Simulation summary

ordered Hf<sub>0.5</sub>Zr<sub>0.5</sub>O<sub>2</sub> [Pc], zirconium–oxygen divacancy, O site, CN = 2 Hf + 2 Zr, ⟨d⟩ = 2.19 Å, M = 0 μB (q = +2) and 1 μB (q = +1), metastable geometry for q = +1
functional: HISS
remark: a lower electronic state was found; one vibration describes it poorly; the host also self-traps holes; such barriers missed their lab check, and real ones can be far lower
classical activation energy for hole capture at charge +1, from the CC diagram: 0.58 eV

diamond cubic Si [Fd-3m], Bi on Si's site next to C on Si's site, net spin 0 μB at charge +1 and 1 μB at charge 0
functional: DD-r2SCAN
remark: from an extrapolated curve; such barriers missed their lab check, and real ones can be far lower
classical electron-capture energy barrier from the crossing of the configuration-coordinate curves, initial charge +1: 0.21 eV
classical activation energy for hole capture at charge 0, from the CC diagram: 0.07 eV

monoclinic zirconium(IV) oxide, Bi substitutional on Zr, M<sub>tot</sub> = 1 μ_B at q = 0, M<sub>tot</sub> = 0 μ_B at q = -1
functional: DD-r2SCAN
remark: one charge is never the lowest (negative U); the host also self-traps holes; such barriers missed their lab check, and real ones can be far lower
classical activation energy for hole capture at charge -1, from the CC diagram: 0.64 eV
hole capture barrier from Marcus theory (initial charge state -1): 0.45 eV

m-hafnium(IV) oxide, O vacancy defect paired with a C substitutional on O, O sites with 4 Hf ligands, mean bond length 2.20 Å, and 3 Hf ligands, mean bond length 2.08 Å, net spin moment 0 μB when the charge is 0 and 1 μB when it is -1
functional: HISS
remark: such barriers missed their lab check, and real ones can be far lower
classical electron-capture energy barrier from the crossing of the configuration-coordinate curves, initial charge 0: 0.02 eV
Marcus activation energy for electron capture by the defect in charge state 0: 0.01 eV

α-aluminum(III) oxide [R-3c], Al interstitial, spin-polarized, total moment 0 μB at charge state -1 and 1 μB at charge state -2, not the lowest-energy structure but a metastable one at charge state -1
functional: HISS
remark: a lower electronic state was found; such barriers missed their lab check, and real ones can be far lower
classical electron-capture energy barrier from the crossing of the configuration-coordinate curves, initial charge -1: 0.19 eV

beta-gallium sesquioxide [C2/m], P substitutional on O, 4-coordinate O site, mean O–Ga bond length 2.01 Å, spin-only moments 1 μB (charge +4) and 0 μB (charge +3)
functional: DD-r2SCAN
remark: it has rearranged away from the named sites; one charge is never the lowest (negative U); the same atoms are lower as another defect; an unsure charge correction; one vibration describes it poorly; the host also self-traps holes; such barriers missed their lab check, and real ones can be far lower
classical activation energy for hole capture at charge +3, from the CC diagram: 0.33 eV
hole capture barrier from Marcus theory (initial charge state +3): 0.06 eV

beta-carborundum, C interstitial, M<sub>tot</sub> = 1 μ_B at q = +1, M<sub>tot</sub> = 2 μ_B at q = 0
functional: HISS
remark: a lower electronic state was found; the spin is unsure; such barriers missed their lab check, and real ones can be far lower
classical electron-capture energy barrier from the crossing of the configuration-coordinate curves, initial charge +1: 0.02 eV
Marcus activation energy for electron capture by the defect in charge state +1: 0.02 eV
hole capture barrier from Marcus theory (initial charge state 0): 0.70 eV

beta-trisilicon tetranitride [P6<sub>3</sub>/m], H at an interstitial site paired with a N vacancy defect, N site type: 3 × Si at mean 1.73 Å, spin polarization 0 μB at q = 0 and 1 μB at q = -1, metastable minimum used for q = -1
functional: DD-r2SCAN
remark: one charge is never the lowest (negative U); such barriers missed their lab check, and real ones can be far lower
classical electron-capture energy barrier from the crossing of the configuration-coordinate curves, initial charge 0: 0.21 eV
Marcus activation energy for electron capture by the defect in charge state 0: 0.14 eV